DFT results

model 3 of the SiO2/Si(001) interface, Si dangling bond (backed by three Si, a model of the Pb1 centre) near the interface, at a depth of 1.1 Å in the Si from interface 1
functional: HSE
remark: one site in one model; this method failed its lab check
+1/0 trap level above the silicon valence band edge: 0.12 eV
thermodynamic transition level (+1/0), energy below the conduction band minimum of Si: 1.01 eV
(+1/0) charge transition level above the a-SiO2 VBM: 3.55 eV
trap depth below the conduction band of amorphous SiO2, +1/0 transition: 3.93 eV
0/-1 trap level above the silicon valence band edge: 1.08 eV
thermodynamic transition level (0/-1), energy below the conduction band minimum of Si: 0.05 eV